Computed values

| Formula | System | Functional | Remark | Result |
|---|---|---|---|---|
| slab model of the orthorhombic Pca21 Hf₀.₅Zr₀.₅O₂ (010) surface (free-standing, 6 cation layers) | P ∥ c, alt. Hf/Zr planes, O swapped for 2 F on both sides, 1× per side per 27 Å² | r²SCAN+rVV10 | the same calculation in HSE06 missed its lab check; the k-mesh can miss a band edge | mean bulk-based ionization potential (IP) of the top and bottom surfaces 8.91 eV |
| P at the Σ13 symmetric tilt grain boundary of bcc Mo with boundary plane (510) and tilt axis [001] | area per solute atom of 0.76 nm² | r2SCAN | only its sign was checked against measurements | ΔW_sep per solute atom (Rice-Wang), solute at the most stable site of either fracture surface, negative for embrittlement -0.98 eV; solute-induced change in work of separation, with the solute at its most stable site on either fracture surface -0.21 J/m2 |
| h-boron nitride | Asᵢ | HSE06 | a lower state may be missing; the host's gap may be too narrow; this method missed its lab check | (+/2+) double donor level above the valence band 0.75 eV; (+/2+) double donor level below the conduction band 4.76 eV; (0/+) donor level above the valence band 2.20 eV; (0/+) donor level below the conduction band 3.31 eV; (−/0) acceptor level above the valence band 3.19 eV; (−/0) acceptor level below the conduction band 2.33 eV |
| gaseous Ta(NtBu)(NH2)3⁺ | doublet, cation of: triamido(tert-butylimido)tantalum | ωB97X-D3(BJ) | - | shortest central atom–ligand distance d(Ta–N) 1.888 Å; longest center-to-ligand Ta–N distance 1.956 Å; smallest N–Ta–N bond angle 106 degrees; largest N–Ta–N bond angle 112 degrees |
| the reaction AlH(CH3)2Br* + TiBr3* → Ti(CH3)Br3* + AlH(CH3)Br* on Al-terminated Al3Ti(110) | - | optB88-vdW//rev-vdW-DF2 | the same calculation in rev-vdW-DF2 missed its lab check; the program warned about an electronic state | reaction barrier referenced to the separately adsorbed reactants 0.41 eV |
| Mo on W's site in amorphous Ni55W45 | mean over sites | RPBE on r²SCAN geometries | the same calculation in r2SCAN missed its lab check; a learned potential made the glass; only 1 site gave a value; sites were chosen for an easy hop of the host's atom | relative activation energy for vacancy hopping vs W (barrier difference less binding) -0.04 eV |
| the gas-phase dissociative electron attachment e⁻ + GaCl2(Me-amd) → GaCl(Me-amd) + Cl⁻ | Me-amd: N,N'-dimethylacetamidinato | PBE0-D3(BJ)//ωB97X-D3(BJ) | not checked against measurements | Eth (thermochemical, 0 K) 0.94 eV |
| CCN adspecies on the Al termination of RuAl(100) | - | optB88-vdW//rev-vdW-DF2 | the same calculation in rev-vdW-DF2 missed its lab check | formation energy referenced to gas-phase CH₄, NH₃ and H₂ 3.57 eV |
| one H2O molecule on free-standing monolayer 1H-WSe2 with two Se vacancies, one in each face and as close as they can be | - | HSE06-D3(BJ) on r²SCAN+rVV10 geometries | r2SCAN+rVV10 missed its lab check on the few such cases measured; the molecule can also react with the sheet | adsorption energy at the physisorption minimum (negative for binding) -0.283 eV |
| single Ag adatom at a B-type step on Ag(111) | - | transition-state theory on RPBE with r²SCAN+rVV10's prefactor | the same calculation in r2SCAN+rVV10 missed its lab check on barriers; the prefactor is assumed, and may be tenfold off | step-edge exchange rate per path for adatom descent at 25 °C 9.2e+08 s⁻¹; step-edge exchange rate per path for adatom descent at 100 °C 4e+09 s⁻¹; step-edge exchange rate per path for adatom descent at 250 °C 2.1e+10 s⁻¹; step-edge exchange rate per path for adatom descent at 400 °C 5.3e+10 s⁻¹ |
| the gas-phase dissociative ionization e⁻ + SeOF → SeO⁺ + F + 2 e⁻ | - | r²SCAN-D4//ωB97X-D3(BJ) | not checked against measurements | Eth (thermochemical, 0 K) 13.62 eV |
| Hf₀.₅Zr₀.₅O₂ (polar orthorhombic Pca2₁) doped with La on 12.5% of the cation sublattice and charge-balanced by vacancies on 3.12% of O sites | film orientation (001), +2% biaxial strain, Hf₁₄Zr₁₄La₄O₆₂ simulation cell, one quasi-random structure | r2SCAN | not checked against measurements; the polar phase is strongly distorted | mean static dielectric constant at fixed strain 30.1; static dielectric constant normal to the film at fixed strain 34.5; direction-averaged optical permittivity 4.74; long-axis (a) static dielectric constant, strain-clamped 23.6; b-axis static k value at fixed strain 32.0; static k value along the polar c axis at fixed strain 34.5 |
| gaseous methylamine (MeNH2) | N atom (bonded to 2 H and C), isolated molecular species | r²SCAN ΔSCF on r²SCAN+rVV10 geometries | - | N 1s core ionization energy (vacuum-level reference, calibrated using one measured peak) 405.10 eV; N 1s CLS relative to N coordinated to 3 H in an isolated NH₃ molecule -0.42 eV; initial-state part of BE(N 1s) − BE(1s of N bonded to 3 H in NH₃ gas) 0.04 eV; core-hole screening part of the N 1s CLS relative to N coordinated to 3 H in an isolated NH₃ molecule -0.46 eV |
| porous carbon-doped oxide (SiCOH) with a methyl-to-silicon ratio of 2:3 (Si₂₇C₁₈O₄₅H₅₄ supercell) | one CH4 molecule, saddle-point configuration at the limiting constriction of one cell, centered 3.16 Å from the nearest atom of the unperturbed glass matrix, minimum contact distance 2.90 Å (H to H) | r²SCAN+rVV10 | the glass is a bond-switching model | highest harmonic vibrational wavenumber of the guest in the rigid glass 3140 cm^-1; 2nd highest harmonic frequency from the guest-only partial Hessian 3130 cm^-1; guest harm. vib. freq. (3rd highest, glass fixed) 3130 cm^-1; 4th highest harmonic normal-mode frequency of the gas species with the glass network fixed 3010 cm^-1; 5th highest harmonic normal-mode frequency of the gas species with the glass network fixed 1550 cm^-1; 6th highest harmonic normal-mode frequency of the gas species with the glass network fixed 1550 cm^-1 |
| gaseous PdO2⁺ | doublet, cation of: palladium dioxide | PBE0-D3(BJ)//ωB97X-D3(BJ) | - | electronic energy of the sextet relative to the doublet 0.45 eV |
| amorphous phase of In-Ga-Zn-O with 3:1:2 cation stoichiometry | O atom (bonded to 3 In and 1 Zn; 3.12 Å from the defect) at an O vacancy (charge +2; the missing O was bonded to 3 In and 1 Zn; nearest metals In at 2.4 Å, In at 2.4 Å, In at 2.4 Å, Zn at 2.9 Å and In at 3.2 Å) | LAK on r²SCAN geometries | such values missed their lab check; a learned potential made the glass | nuclear quadrupole coupling constant C_Q of ¹⁷O 1.64 MHz |